compound; case; theory; remark; thermochemical threshold Eth(0 K) [eV]
gas-phase ion-pair formation e⁻ + tBuCOOH → tBu⁺ + HOCO⁻ + e⁻; parent molecule: pivalic acid; r2SCAN-D4//ωB97X-D3(BJ); not checked against measurements; 8.97
the gas-phase ion-pair formation e⁻ + ZnCl2(NCMe) → ZnCl(NCMe)⁺ + Cl⁻ + e⁻; NCMe: acetonitrile; PBE0-D3(BJ)//ωB97X-D3(BJ); not checked against measurements; 6.81
gas-phase dissociative electron attachment e⁻ + GeMeF2 → GeF2⁻ + CH3; -; PBE0-D3(BJ)//ωB97X-D3(BJ); not checked against measurements; 0.26
gas-phase electron-impact dissociative ionization e + Mg(NH2)2 → Mg(NH2)⁺ + NH2 + 2e; -; CCSD(T)//ωB97X-D3(BJ); not checked against measurements; 10.71
gas-phase DEA reaction CHF2Br + e⁻ → CHFBr⁻ + F; -; r2SCAN-D4//ωB97X-D3(BJ); not checked against measurements; 3.71
the gas-phase dissociative ionization e⁻ + Mg(SiH3)2 → Mg(SiH3) + SiH3⁺ + 2 e⁻; -; r2SCAN-D4//ωB97X-D3(BJ); not checked against measurements; 10.65
gas-phase DEA reaction WOBr3 + e⁻ → WOBr2⁻ + Br; -; CCSD(T)//ωB97X-D3(BJ); "not checked against measurements; some of this molecule's thresholds have a large triples correction"; 1.03
gas-phase dissociative electron attachment e⁻ + GeMe3(NCO) → GeMe2(NCO) + CH3⁻; -; B2GP-PLYP-D3(BJ)//ωB97X-D3(BJ); not checked against measurements; 3.43
the gas-phase dissociative ionization e⁻ + SiH2(OMe) → SiH2⁺ + OCH3 + 2 e⁻; -; PBE0-D3(BJ)//ωB97X-D3(BJ); not checked against measurements; 12.65
the gas-phase dissociative electron attachment e⁻ + GeH2(C2H4) → GeH(C2H4)⁻ + H; -; CCSD(T)//ωB97X-D3(BJ); not checked against measurements; 1.29
the gas-phase dissociative ionization e⁻ + SiHI → SiI + H⁺ + 2 e⁻; -; PBE0-D3(BJ)//ωB97X-D3(BJ); not checked against measurements; 16.53
gas-phase dissociative ionization e⁻ + TaMeCl → TaMe⁺ + Cl + 2 e⁻; -; r2SCAN-D4//ωB97X-D3(BJ); "not checked against measurements; a ground state's spin is unsure"; 11.73
gas-phase dissociative ionization e⁻ + Si(OH)2(OMe)2 → Si(OH)(OMe)2⁺ + OH + 2 e⁻; -; B2GP-PLYP-D3(BJ)//ωB97X-D3(BJ); not checked against measurements; 12.02
reaction GeF2(OH)(g) + e⁻ → GeF2(g) + OH⁻(g); -; r2SCAN-D4//ωB97X-D3(BJ); not checked against measurements; 0.44
the gas-phase dissociative ionization e⁻ + SiH3(SMe) → SiH2(SMe)⁺ + H + 2 e⁻; -; ωB97M-V//ωB97X-D3(BJ); not checked against measurements; 10.68
the gas-phase dissociative ionization e⁻ + Ru(NMe2)3 → Ru(NMe2)2 + NMe2⁺ + 2 e⁻; -; r2SCAN-D4//ωB97X-D3(BJ); "not checked against measurements; a ground state's spin is unsure; the ion is taken intact, though it has a lower isomer"; 11.57
gas-phase DEA reaction NF2Br + e⁻ → NF2⁻ + Br; -; ωB97M-V//ωB97X-D3(BJ); not checked against measurements; -0.16
the gas-phase ion-pair formation e⁻ + nPrOH → CH3CH2CHOH⁺ + H⁻ + e⁻; parent molecule: 1-propanol; ωB97M-V//ωB97X-D3(BJ); not checked against measurements; 9.66
gas-phase dissociative electron attachment e⁻ + AlMeBr → AlMe + Br⁻; -; CCSD(T)//ωB97X-D3(BJ); not checked against measurements; -0.40
gas-phase EI fragmentation HfCl3(O2CH) + e⁻ → [O2CH]⁺ (rearrangement ion) + HfCl3 + 2e⁻; -; ωB97M-V//ωB97X-D3(BJ); not checked against measurements; 13.13
dissociative ionization of gaseous GeF2I2 into GeF2I + I⁺ + 2 e⁻ by electron impact; -; ωB97M-V//ωB97X-D3(BJ); not checked against measurements; 12.74
the gas-phase dissociative ionization e⁻ + MoCp2F2 → MoCp2F + F⁺ + 2 e⁻; -; PBE0-D3(BJ)//ωB97X-D3(BJ); not checked against measurements; 21.27
the gas-phase dissociative electron attachment e⁻ + Si(nBu)F2 → Si(nBu)F⁻ + F; -; ωB97M-V//ωB97X-D3(BJ); not checked against measurements; 4.69
the gas-phase dissociative ionization e⁻ + AlMe(Me-amd) → Al(Me-amd)⁺ + CH3 + 2 e⁻; Me-amd: N,N'-dimethylacetamidinato; PBE0-D3(BJ)//ωB97X-D3(BJ); not checked against measurements; 8.58
gas-phase dissociative ionization e⁻ + IrCp(CO)(CNMe) → IrCp(CO)⁺ + CNMe + 2 e⁻; CNMe: methyl isocyanide; r2SCAN-D4//ωB97X-D3(BJ); not checked against measurements; 10.17
the gas-phase dissociative electron attachment e⁻ + RhF(CO)2 → Rh(CO)2⁻ + F; -; CCSD(T)//ωB97X-D3(BJ); not checked against measurements; 2.26
gas-phase dissociative ionization e⁻ + Co(CO)(NO)(NCMe) → Co(CO)(NO) + MeCN⁺ + 2 e⁻; NCMe: acetonitrile; r2SCAN-D4//ωB97X-D3(BJ); not checked against measurements; 13.07
gas-phase dissociative electron attachment e⁻ + tBu-dad → (CH3)3CNCH⁻ + (CH3)3CNCH; parent molecule: 1,4-di-tert-butyl-1,4-diazabutadiene; B2GP-PLYP-D3(BJ)//ωB97X-D3(BJ); not checked against measurements; 3.27
the gas-phase dissociative electron attachment e⁻ + CuCp(SMe2) → Cu(SMe2) + Cp⁻; -; PBE0-D3(BJ)//ωB97X-D3(BJ); not checked against measurements; 1.55
the gas-phase dissociative ionization e⁻ + MgEt(NH2) → MgEt⁺ + NH2 + 2 e⁻; -; r2SCAN-D4//ωB97X-D3(BJ); not checked against measurements; 9.86
the gas-phase dissociative electron attachment e⁻ + SiMe2I2 → SiMeI2 + CH3⁻; -; ωB97M-V//ωB97X-D3(BJ); not checked against measurements; 3.80
dissociative electron attachment to gas-phase OsOCl yielding Cl⁻ and OsO; -; PBE0-D3(BJ)//ωB97X-D3(BJ); "not checked against measurements; a ground state's spin is unsure; lacks the spin-orbit correction"; 0.93